Computed values

Within PBEsol, a tin-on-antimony substitution (Sn_Sb) in KLi2Sb [#160] (1 in 8) (remark: doubtful: the moment doesn't fit the electron count, so bands are partly filled on this k-mesh) is found to have a calculated ε(lowest unoccupied) − ε(highest occupied) of 0.000 eV.
A phosphorus-on-selenium substitution (P_Se) (site 3 of 7) in Ga5Al3Se7S [#156] (14.3% P) was studied in rVV10, where its calculated ε(lowest unoccupied) − ε(highest occupied) equals 0.000 eV.
Rhenium at the tin position in Ca2SnO4 [Pbam] (sublattice concentration 1/4) was studied in HSE06, where its calculated ε(lowest unoccupied) − ε(highest occupied) equals 1.962 eV, its net μ_spin per cell equals 3 μB and its maximum local spin moment equals 1.798 μB.
Er substituting for Pb in rock-salt PbTe [Fm-3m] (1 in 16) was studied in HLE16, where its calculated ε(lowest unoccupied) − ε(highest occupied) equals 0.000 eV.
A scandium-on-hafnium substitution (Sc_Hf) (site 3 of 4) in Hf4SSe3Te4 [#6] (1 in 8) was studied in HSE06+D3(BJ), where its calculated ε(lowest unoccupied) − ε(highest occupied) equals 0.000 eV.
Within HSE06, a neutral vacancy on the manganese sublattice (V_Mn) in Mn3Sn2S2 [#166] (28-atom cell) (remark: doubtful: the moment doesn't fit the electron count, so bands are partly filled on this k-mesh) is found to have a calculated ε(lowest unoccupied) − ε(highest occupied) of 0.000 eV, a net μ_spin per cell of 34 μB and a maximum local spin moment of 3.364 μB.
Within vdW-DF-C09, a phosphorus-on-sulfur substitution (P_S) in In2S2Se [#109] (1 in 16) is found to have a calculated ε(lowest unoccupied) − ε(highest occupied) of 0.467 eV.
Within vdW-DF-cx, the neutral hydrogen self-interstitial (H_i) in PH4Br [#129] (48-atom cell) is found to have a calculated ε(lowest unoccupied) − ε(highest occupied) of 1.071 eV.
Within HSE06, a sulfur-on-arsenic substitution (S_As) (site 1 of 2) in Ga3NPAs [#156] (1 in 8) is found to have a calculated ε(lowest unoccupied) − ε(highest occupied) of 0.000 eV.
Within r2SCAN, Ba3ZrFe2O9 [P-3m1] is found to have a calculated ε(lowest unoccupied) − ε(highest occupied) of 0.000 eV.
Within HLE16, Ba3RhC3N3 [P63/m] is found to have a calculated ε(lowest unoccupied) − ε(highest occupied) of 0.675 eV.
Within r2SCAN+rVV10, a bismuth-on-tellurium substitution (Bi_Te) (site 1 of 3) in W3MoS5Te3 [#156] (1 in 9) is found to have a calculated ε(lowest unoccupied) − ε(highest occupied) of 0.000 eV.
Within r2SCAN+rVV10, B substituting for S in Bi3Te2S [P-3m1] (1 in 6) is found to have a calculated ε(lowest unoccupied) − ε(highest occupied) of 0.000 eV.
Within HSE06, a rhodium-on-germanium substitution (Rh_Ge) (site 2 of 2) in GeS2 [#43] (1 in 12) is found to have a calculated ε(lowest unoccupied) − ε(highest occupied) of 1.199 eV, a net μ_spin per cell of 1 μB and a maximum local spin moment of 0.392 μB.
C substituting for N (site 3 of 8) in InAlN2 [Pm] (1 in 16) was studied in HSE06, where its calculated ε(lowest unoccupied) − ε(highest occupied) equals 1.076 eV, its net μ_spin per cell equals 1 μB and its maximum local spin moment equals 0.306 μB.
A zinc-on-cobalt substitution (Zn_Co) in AuCoO2 [#194] (1 in 8) was studied in HSE06, where its calculated ε(lowest unoccupied) − ε(highest occupied) equals 0.000 eV.
Within HSE06, a bismuth-on-tellurium substitution (Bi_Te) (site 1 of 2) in Hg5S2Te3 [#22] (1 in 9) is found to have a calculated ε(lowest unoccupied) − ε(highest occupied) of 0.000 eV.
PtPd12Sn3 [P4/mmm] was studied in HSE06, where its calculated ε(lowest unoccupied) − ε(highest occupied) equals 0.000 eV.
P substituting for Se in Cd3HgS3Se [Amm2] (1 in 4) was studied in optB88-vdW, where its calculated ε(lowest unoccupied) − ε(highest occupied) equals 0.000 eV.
A sulfur-on-iodine substitution (S_I) (2-fold site) in KYIn2I6 [#146] (1 in 18) was studied in r2SCAN0, where its calculated ε(lowest unoccupied) − ε(highest occupied) equals 1.944 eV, its net μ_spin per cell equals 1 μB and its maximum local spin moment equals 0.339 μB.
Within PBEsol, Zn substituting for Cu in Cu2CoSnSe4 [I-42m] (1 in 8) is found to have a calculated ε(lowest unoccupied) − ε(highest occupied) of 0.000 eV.
Within HSE06, a tellurium-on-boron substitution (Te_B) in zinc-blende BP (1 in 27) is found to have a calculated ε(lowest unoccupied) − ε(highest occupied) of 0.000 eV.
Al substituting for Ge in Cu2CoGeS4 [I-42m] (1 in 4) was studied in r2SCAN (remark: not the ground state; doubtful: the moment doesn't fit the electron count, so bands are partly filled on this k-mesh), where its calculated ε(lowest unoccupied) − ε(highest occupied) equals 0.000 eV.
Within r2SCANh, a molybdenum-on-magnesium substitution (Mo_Mg) in wurtzite MgTe [#186] (1 in 24) is found to have a calculated ε(lowest unoccupied) − ε(highest occupied) of 1.203 eV, a net μ_spin per cell of 4 μB and a maximum local spin moment of 3.131 μB.
Within HSE06, Cu2ZnSnSe4 [#121] is found to have a calculated ε(lowest unoccupied) − ε(highest occupied) of 0.638 eV.
Within HSE06, Hg3STe2 [#8] is found to have a calculated ε(lowest unoccupied) − ε(highest occupied) of 0.083 eV.
Within HSE06, Be substituting for Cu (site 1 of 2) in Cu3Nb2O8 [P-1] (1 in 6) (remark: not the ground state) is found to have a calculated ε(lowest unoccupied) − ε(highest occupied) of 2.845 eV, a net μ_spin per cell of 5 μB and a maximum local spin moment of 0.756 μB.
Au substituting for Si in B20 CoSi [P213] (1 in 16) was studied in r2SCAN (remark: doubtful: the moment doesn't fit the electron count, so bands are partly filled on this k-mesh), where its calculated ε(lowest unoccupied) − ε(highest occupied) equals 0.000 eV.
Within r2SCAN, a neutral vacancy on the oxygen sublattice (V_O) (site 1 of 3) in Ni5O8 [#12] (26-atom cell) (remark: not the ground state) is found to have a calculated ε(lowest unoccupied) − ε(highest occupied) of 0.092 eV.
Within AM05, a neutral Fe-on-Mo antisite in CsFeMo2O8 [P-3] (36-atom cell) (remark: not the ground state) is found to have a calculated ε(lowest unoccupied) − ε(highest occupied) of 0.048 eV.
A tin-on-antimony substitution (Sn_Sb) in In3AlP2Sb2 [#35] (1 in 8) was studied in HSE06 (remark: doubtful: the cell isn't fully relaxed), where its calculated ε(lowest unoccupied) − ε(highest occupied) equals 0.000 eV.
Within HSE06, the neutral hydrogen interstitial (H_i) in LuPdAs [#157] (27-atom cell) is found to have a calculated ε(lowest unoccupied) − ε(highest occupied) of 0.000 eV.